1. w-aluminium nitride, magnesium–boron defect pair (MgAl–BAl), charge +1, spin 1, about Cs symmetry, nucleus: Al with 4 N at 1.87 to 1.92 Å, 1.92 Å from the atom with the most spin: DD-PBE0 on HSE06 geometries quadrupole coupling eQVzz/h of ²⁷Al 5.57 MHz, net spin on the atom (in its Voronoi cell) 0.002 electrons